First-principles data

Calculations on BaNiIrSi2 (space group I-4m2) with r2SCAN yield a small-sphere absorption in water over the 400–700 nm range of 23 μm²/μm³ and a small-sphere absorption in water over the 700–1350 nm range of 6.5 μm²/μm³.
Calculations on NdMg5Ni (space group Cmcm) with r2SCAN yield a small-sphere absorption in water over the 400–700 nm range of 15 μm²/μm³ and a small-sphere absorption in water over the 700–1350 nm range of 3.8 μm²/μm³.
With r2SCAN, we obtain for Ba2CuGe2Si (space group Fmmm, No. 69) a small-sphere absorption in water over the 400–700 nm range of 12 μm²/μm³ and a small-sphere absorption in water over the 700–1350 nm range of 5.2 μm²/μm³.
Calculations on La2FeRu3 (space group R-3m, No. 166) with r2SCAN yield a small-sphere absorption in water over the 400–700 nm range of 13 μm²/μm³ and a small-sphere absorption in water over the 700–1350 nm range of 3.3 μm²/μm³.
Calculations on SrAu2GaSn (space group I-4m2, No. 119) with r2SCAN yield a small-sphere absorption in water over the 400–700 nm range of 26 μm²/μm³ and a small-sphere absorption in water over the 700–1350 nm range of 4.2 μm²/μm³.
With r2SCAN, we obtain for ZnCrN2 (space group I-42d, No. 122) a small-sphere absorption in water over the 400–700 nm range of 14 μm²/μm³ and a small-sphere absorption in water over the 700–1350 nm range of 5.0 μm²/μm³.
With r2SCAN, we obtain for CeRh3B (space group Pm-3m, No. 221) a small-sphere absorption in water over the 400–700 nm range of 7.7 μm²/μm³ and a small-sphere absorption in water over the 700–1350 nm range of 2.8 μm²/μm³.
With r2SCAN, we obtain for Ca2Ir2ZnSn3 (space group Cm) a small-sphere absorption in water over the 400–700 nm range of 19 μm²/μm³ and a small-sphere absorption in water over the 700–1350 nm range of 6.6 μm²/μm³.